Simulation summary

crystal & space group & system & theory & remark & result \\
\hline
acetylacetone (enol) adsorbed on AlN(0001), with three F for every four top Al atoms & - & coverage 1.00 per nm², intact & rev-vdW-DF2//r²SCAN+rVV10 & not checked against measurements; the slab has an unscreened polarization field; a bond of the surface opens & adsorption energy (negative if bound) -3.49 eV \\
bare Co(0001) & - & C atom (in C2H6Al; bonded to 3 H and Al; C-Al 2.02 Å) of the adsorbed product of the step AlHMe2 → AlMe2* + H*, coverage 1.19 per nm² & RPBE ΔSCF on r²SCAN+rVV10 geometries & its lab check passed, but had no case like this; the product may have lower forms & C 1s core-level binding energy (CLBE, Fermi-level reference, aligned to one measured peak) 283.13 eV \\
the reaction cyclo[C(O)CH2CH2CCHCH2CH2CH]* → cyclo[C(O)CCH2CH2CHCCH2CH2]* + H* on Pt(111) & - & - & RPBE//rev-vdW-DF2 & not checked against measurements & ΔE_rxn (species adsorbed separately) 0.09 eV \\
(10-10) facet of LaCl3 & - & reaction La(CF3COO)* + Cl* + CF3COOH(g) → La(CF3COO)2* + HCl(g) at a top La atom (originally bonded to 8 Cl), 1.96 nm² cell & rev-vdW-DF2//r²SCAN+rVV10 & not checked against measurements & ΔE of ligand uptake -0.15 eV \\
HfO2 & Pca21 & F on O's site next to La on Hf's site, charge +1, spin 1/2, on the O site with 3 Hf at a mean 2.10 Å, about C1 symmetry, nucleus: La with 7 O at 2.29 to 2.97 Å and 1 F at 2.46 Å, part of the defect, 2.31 Å from the atom with the most spin & r²SCAN on HSE06 geometries & a lower, rearranged state exists; the electron may be partly the host's own; the isotropic part lacks core polarization & isotropic part of the ¹³⁹La hyperfine tensor 116 MHz; anisotropic ¹³⁹La hyperfine coupling constant b (A∥ = a + 2b) 52.8 MHz \\
θ-Al2O3 & - & S-on-O substitution paired with a missing O atom, in the lowest form on its migration path & HSE06 & a rival form or path lies close; not checked against measurements & charge-state +2 relaxation volume, Fermi level pinned to the valence band edge 15.9 Å³; relaxation volume (charge state +2, electron reservoir at the CBM) 30.4 Å³ \\
amorphous multicomponent oxide with In, Ga and Zn cations in a mole ratio of 3:2:1 & - & O atom (neighbours Ga at 1.91 Å (which has 4 O), Zn at 2.02 Å (4 O), In at 2.16 Å (6 O), In at 2.37 Å (6 O)), defect-free, quenched sample 7 & LAK ΔSCF on r²SCAN geometries & not checked against measurements; a learned potential made the glass & O 1s XPS binding energy shift vs. the mean over O atoms in the defect-free film 0.48 eV \\
the reaction Ni(iPr-amd)2* → Ni(iPr-amd)* + iPr-amd* on Al/Ni-terminated NiAl(110) precovered with 12.2 Al per nm² & - & 1.64 nm² cell, iPr-amd: N,N'-diisopropylacetamidinate & r²SCAN+rVV10//rev-vdW-DF2 & the same calculation in rev-vdW-DF2 missed its lab check on clean surfaces' barriers; the surface itself rearranges; the saddle has no imaginary mode on a rigid slab & reaction barrier measured from the adsorbed reactant 0.34 eV \\
gaseous Ga(SiHClF)F2 & - & - & ωB97X-D3(BJ) & - & net dipole moment 2.68 D \\
vacuum-separated Hf0.5Zr0.5O2 (100) slab containing 6 cation planes and constructed from the non-centrosymmetric orthorhombic structure (space group Pca2_1) & - & polar axis c, Hf and Zr in alternate planes, 1×2 cell, bare, doped with 2 Sc for Hf and 1 O vacancy per 51 Å² cell, dopants in the outermost cation layer at the face with the lower vacuum level before doping & LDA on r²SCAN+rVV10 geometries & the same calculation in r2SCAN+rVV10 missed its lab check; the doped film is only metastable with the dopants in the middle; includes a rearrangement of a face with the dopants in the middle & segregation energy from the film center, negative if favorable -0.707 eV per Sc \\
bare Si(100), with buckled dimers (p(2×2)) & - & surface Si atom (bonded to H and 3 Si; 0.2 Å below the adsorbate-free surface's top heavy atom) beside reacted SiH2(NHtBu)2 (split into C8H21N2Si (on Si) and H (on Si)), coverage 0.42 per nm² & HSE06 ΔSCF on r²SCAN+rVV10 geometries & its lab check passed, but had no case like this; other products may be lower & binding energy E_b of the silicon 2p3/2 level with respect to the vacuum level of the surface without adsorbates (calibrated to one measured line) 104.12 eV; Si 2p3/2 chemical shift referenced to the substrate's own Si 2p3/2 line -0.17 eV \\
gas-phase ion-pair formation e⁻ + Se(NHMe)(NEtMe) → Se(NHMe)⁻ + NEtMe⁺ (rearranged) + e⁻ & - & - & PBE0-D3(BJ)//ωB97X-D3(BJ) & not checked against measurements & 0 K thermochemical threshold energy 5.76 eV \\
single Mo adatom on monolayer h-BN under 1.5% of biaxial tension & - & - & r²SCAN+rVV10 & this method missed its lab check on metal adatoms & adatom adsorption energy E_ads (gas-phase atom as zero, negative if bound) -0.254 eV \\
gas-phase dissociation InMe3(NHMe2) → InMe2(NHMe2) + CH3 & - & - & CCSD(T)//ωB97X-D3(BJ) & not checked against measurements & bond dissociation energy at 0 K 2.86 eV \\
adsorbate-free W(110) & - & O atom (bonded to H, and to 3 W of the surface) of intact adsorbed OH, coverage 0.88 per nm² & r²SCAN ΔSCF on r²SCAN+rVV10 geometries & not checked against measurements & O 1s BE shift from O with 2 bonded H neighbors in H2O vapor (WF of the adsorbate-free surface added) -2.27 eV; initial-state O 1s binding energy shift (vs. O bound to 2 H in gaseous H2O, work function of the adsorbate-free surface added) 2.68 eV; final-state (FS) term of the O 1s CLS (ref. O bound to 2 H in H2O gas, adsorbate-free surface WF added) -4.95 eV \\
amorphous SiO2 with 4.1 OH per nm² & - & reaction O-H* + O-Al(OMe)2* → (O)2Al(OMe)* + MeOH (later ligand exchange; following O-H* + Al(OMe)3 → O-Al(OMe)2* + MeOH; the grafted Al is bonded to one O and one OH of the surface), 1.45 nm² cell & r²SCAN+rVV10 & one patch of a glass that a learned potential made & highest occupied level of the slab relative to the vacuum level before the reaction -6.61 eV; lowest unoccupied eigenvalue of the slab prior to the step (E_vac = 0) -1.88 eV; Δμ_z per cell at the TS relative to the surface before reaction (z along the outward normal) 0.14 e Å \\